First-principles data

BiUTe [#129] | hybrid DFT (HSE06) | computed energy gap 0.0 eV
CuLiSiS3 [#1], superlattice with 1/1 periodicity | r2SCAN50 | computed energy gap 5.7 eV
In2Zn2As2SeS [#6], superlattice with 2/2 periodicity | hybrid DFT (HSE06) | computed energy gap 0.9 eV
CsCN [#160] | PBEsol+D3 | computed energy gap 4.3 eV
Os4YLa [#51], superlattice with 2/2 periodicity | hybrid DFT (HSE06) | computed energy gap 0.0 eV
Pt2FeMg [#47] | PBEsol+DMFT | computed energy gap 0.0 eV
CdLaSi [#109] | DFT-PBEsol | computed energy gap 0.0 eV
NiO2, two-dimensional structure, bilayer, parallel stacking, O above subsurface O | HISS | computed energy gap 3.6 eV